DFT results

At the r²SCAN on HSE06 geometries level, Ba on Hf's site next to W on Hf's site in monoclinic HfO2 (P21/c) (charge -1, spin 1/2, about C1 symmetry) shows a net spin on all the Ba atoms of 0.00 electrons, a net spin on all the Hf atoms of 0.04 electrons, a net spin on all the O atoms of 0.21 electrons and a net spin on all the W atoms of 0.75 electrons.